DFT results

compound & system & theory & average bond distance of Hf to its bonded neighbors [angstrom] \\
\hline
m-phase Hf$_{0.5}$Zr$_{0.5}$O$_{2}$ (P21/c) containing lanthanum at 6.25% and tantalum at 6.25% of all cations & clamped to the polar phase's (001) plane at -2% biaxial strain, in its own lowest orientation, one quasi-random Hf14Zr14La2Ta2O64 cell & r2SCAN+rVV10 & 2.108 \\